{"compound": "Mg₂Si₂AsP₃", "space_group": "C2", "system": "temperature: 300, mass of: As, mass: 207.0", "method": "Boltzmann equation in r2SCAN, with As's mass set to 207", "average lattice thermal conductivity at 300 K (BTE, r2SCAN) with the atomic mass of one element changed [W/(m K)]": 14.08, "lattice thermal conductivity along the most conductive direction at 300 K (BTE, r2SCAN, atomic mass of one element changed) [W/(m K)]": 15.96, "lattice thermal conductivity along the least conductive direction at 300 K (BTE, r2SCAN, one element's atomic mass modified) [W/(m K)]": 12.75, "lattice thermal conductivity anisotropy κ_max/κ_min at 300 K with one element's mass changed (BTE, r2SCAN)": 1.25, "orientationally averaged lattice thermal conductivity κl at 300 K with monoisotopic elements and mass substitution on one species (Peierls–Boltzmann equation, r2SCAN) [W/(m K)]": 14.24, "mean relative phonon linewidth at 300 K (BTE, r2SCAN, one element's mass changed) [%]": 0.67}
{"compound": "WO₂F", "space_group": "C2/c", "method": "r2SCAN+U", "mean free path at which the normalized cumulative κph reaches 0.5 at 300 K in r²SCAN+U BTE calculations [nm]": 11.4, "Γ_4ph/Γ_total of heat-carrying phonons at 300 K (r2SCAN+U, BTE) [%]": 13.5}
{"compound": "SrBiFeTiO6", "space_group": "R3", "method": "r²SCAN", "K0 [GPa]": 120}
{"compound": "SrLu2O4", "space_group": "Cmcm", "method": "DD-r2SCANH with spin-orbit coupling", "offset of the lowest direct gap above the band gap computed with DD-r²SCANH [eV]": 0.12}
{"compound": "Li₄BaPd₂", "space_group": "I4/mmm", "system": "(100) surface plane", "method": "r²SCAN", "specific surface energy [J/m^2]": 0.1}
{"compound": "B1 titanium monocarbide", "method": "r2SCAN+rVV10", "K0 [GPa]": 267, "experiment": "bulk modulus = 242 GPa (cubic, polycrystal, 293 K)"}
{"compound": "Cu₂CdSiTeSe₃", "space_group": "Cm", "method": "r²SCAN", "K0 [GPa]": 63}
{"compound": "CaSnGeO₅", "space_group": "C2/c", "method": "HSE06", "maximum directional lattice thermal conductivity κ_lat at T = 300 K (BTE with HSE06 force constants) [W/(m K)]": 2.56}
{"compound": "BaW₂O₄(PO₄)₂", "space_group": "P2₁/c", "method": "HSE06", "calculated minimum direct band gap [eV]": 5.39, "calculated band gap with SOC [eV]": 5.28}
{"compound": "Zr₃NbC₄", "space_group": "R3̄m", "method": "r²SCAN", "r2SCAN square-wire resistivity ρ (w = 8 nm, T = 300 K, any SOC correction included) [μΩ·cm]": 59.2, "electron transport relaxation time τtr at 300 K (Drude model, r2SCAN, incl. any SOC correction) [fs]": 7.4, "r2SCAN Ziman electron-phonon resistivity at 77 K, SOC-corrected where applicable [μΩ·cm]": 3.65, "plasma energy ħω_p calculated with r2SCAN, including any SOC shift [eV]": 4.24, "phonon-limited TCR at 300 K (r2SCAN, including any SOC correction) [% per K]": 0.447, "ρ_max/ρ_min over crystal directions": 1.03}
{"compound": "Mg₂TeSe", "space_group": "P4̄m2", "system": "temperature: 300, mass of: Mg, mass: 65.4", "method": "Boltzmann equation in r2SCAN, with Mg's mass set to 65.4", "relative coherence contribution to the lattice thermal conductivity at 300 K (BTE, r2SCAN, one element's mass changed) [%]": 0.52, "r2SCAN BTE 4ph share of heat-carrying phonon scattering at T = 300 K with mass substitution on one element [%]": 14.1, "mean free path above which phonons carry half of the heat at 300 K (Boltzmann transport equation, r²SCAN, altered mass for one element) [nm]": 110.8, "lattice thermal conductivity along the a axis at 300 K from the Boltzmann transport equation in r2SCAN with the atomic mass of one element changed [W/(m K)]": 11.32, "b-direction κph at 300 K from the Peierls–Boltzmann equation at the r²SCAN level, with one element assigned a different atomic mass [W/(m K)]": 11.32, "lattice thermal conductivity along the c axis at 300 K (BTE, r2SCAN, one element's mass modified) [W/(m K)]": 9.65}
{"compound": "RbScO2", "space_group": "P63/mmc", "system": "gap: G0W0", "method": "the Bethe-Salpeter equation (on r2SCAN's bands)", "Bethe-Salpeter binding energy Eb of the first singlet exciton [eV]": 0.762, "energy offset ΔE of the lowest optically bright exciton from the lowest singlet state [meV]": 45, "E(first non-dark singlet) − E(S1) [meV]": 45, "first bright exciton's total oscillator strength [per nm³]": 1.44, "first bright exciton's oscillator strength in its most strongly absorbed polarisation [per nm³]": 2.2, "singlet–triplet energy gap ΔEST [meV]": 173.4}